Calculated properties

compound & space group & theory & result \\
\hline
GaCr6Si & Pm-3 & r2SCAN & electrons per atom (filled shells, Cr 3d) 5.2; band centre from the Fermi level (filled shells, Cr 3d) -2.35 eV; electrons per atom (filled shells, Ga 4s) 1.1; band centre from the Fermi level (filled shells, Ga 4s) -7.89 eV; electrons per atom (filled shells, Ga 4p) 2.6; band centre from the Fermi level (filled shells, Ga 4p) -3.49 eV \\
InTl2I3 & Immm & r²SCAN+rVV10 shifted to the HSE06 gap & refractive index at long wavelengths 2.49; electronic permittivity 6.21; refractive index at 589 nm 2.82; birefringence at long wavelengths 0.006; birefringence at 589 nm 0.026; onset of direct absorption at 1 per μm 2.18 eV \\
CuAgF3 & C2/m & r2SCAN & elastic constant (C44) 24.8 GPa; elastic constant (C55) 6.8 GPa; elastic constant (C66) 7.0 GPa; elastic constant (C15) -14.4 GPa; elastic constant (C25) -6.5 GPa; elastic constant (C35) -15.9 GPa \\
AcAlWO6 & P-31c & r2SCAN & nearest neighbours (Al–O) 1.91 Å; nearest neighbours (W–O) 1.92 Å; nearest neighbours (Ac–O) 2.54 Å \\
Ga2Pt2ZrCa & P-3m1 & r2SCAN & reflectance (450 nm) 49 %; reflectance (550 nm) 41 %; reflectance (633 nm) 44 %; reflectance (650 nm) 46 % \\
AlIn2 & C2/c & r2SCAN & volume 23.4 Å³/atom \\
Ag3Ca & P6_3/mmc & r2SCAN & permittivity at 633 nm (ε1) -15; permittivity at 633 nm (ε2) 4.0 \\
C16H18RuS2 & P-1 & r²SCAN+rVV10 & band centre from the valence band top (filled shells, S 3p) -3.31 eV \\
Ba6AsP3 & R3 & r²SCAN+rVV10 & volume 41.4 Å³/atom \\
Ag2TeSe & Cm & r²SCAN+rVV10 & colour CIELAB (L*) 62; colour CIELAB (a*) 1; colour CIELAB (b*) -4; colour CIELAB (C*) 4 \\
CrMn3Li2O8 & C2/m & r²SCAN+U & nearest neighbours (Mn–O) 1.90 Å; nearest neighbours (Li–O) 1.94 Å; nearest neighbours (Cr–O) 1.98 Å \\
Hg3CsF9 & P6/mmm & r2SCAN & field gradient Vzz (Cs) 3.16 ×10²¹ V/m²; field gradient's asymmetry (Cs) 0.00; quadrupole coupling size (Cs) 0.262 MHz; highest NQR line (Cs) 0.056 MHz \\
Li4EuN2 & I41/amd & r2SCAN & plasma frequency 0.44 eV; rms Fermi velocity 1.10 ×10⁵ m/s; resistivity times mean free path 432 ×10⁻¹⁶ Ω m²; lowest plasma frequency 0.32 eV; highest plasma frequency 0.49 eV; resistivity times mean free path along best axis 318 ×10⁻¹⁶ Ω m² \\
C11H19NO & P-1 & r²SCAN+rVV10 & mean Bader charge (C) 0.16 e; mean Bader charge (H) 0.04 e; mean Bader charge (O) -1.26 e; mean Bader charge (N) -1.31 e \\
Al8Pt3Ca3 & C2/m & r2SCAN & states at Fermi level with spin-orbit coupling 0.28 per eV per atom; cohesive energy with spin-orbit coupling 4.37 eV/atom \\
La4SrSe5 & C2/m & HSE06 & calculated band gap 0.00 eV \\